DFT results

δ-tantalum nitride (Fm-3m) was studied in r2SCAN, where its lattice mismatch strain on ZnO(0001) (best symmetry-preserving match) equals 4.1 %, its minimum coincidence cell area A_min on ZnO(0001) for misfit up to 2% equals 109 Å², its ε_misfit for the best simple lattice match to ZnO(0001) without symmetry breaking equals 4.1 % and its misfit strain for the best simple lattice match to ZnO(0001) equals 4.1 %.
dihafnium silicide (P6222) was studied in r2SCAN, where its lattice mismatch strain on ZnO(0001) (best symmetry-preserving match) equals 6.5 %, its minimum coincidence cell area A_min on ZnO(0001) for misfit up to 2% equals 172 Å², its ε_misfit for the best simple lattice match to ZnO(0001) without symmetry breaking equals 6.5 % and its misfit strain for the best simple lattice match to ZnO(0001) equals 6.5 %.